First-principles data

The (11-20) surface of NbGaC2 (P-3m1) (5.3 Å film) was studied in PBEsol, where its mean NN distance equals 2.008 Å, its z_max − z_min of the slab's atomic positions equals 3.648 Å and its minimum atomic pair distance r_min equals 1.966 Å. Within PBE, the (110) Heusler AlMn2V surface (slab thickness = 6.2 Å) (remark: doubtful) is found to have a mean NN distance of 2.501 Å, a z_max − z_min of the slab's atomic positions of 4.490 Å and a minimum atomic pair distance r_min of 2.473 Å. The (010) surface of Ta2Nb2CN3 (C2/m) (7.5 Å film) was studied in PBEsol, where its mean NN distance equals 2.089 Å, its z_max − z_min of the slab's atomic positions equals 6.007 Å and its minimum atomic pair distance r_min equals 1.998 Å. Within PBEsol, the (110) CuAgTi2 surface (#99) (slab thickness = 8.9 Å) is found to have a mean NN distance of 2.595 Å, a z_max − z_min of the slab's atomic positions of 6.740 Å and a minimum atomic pair distance r_min of 2.482 Å.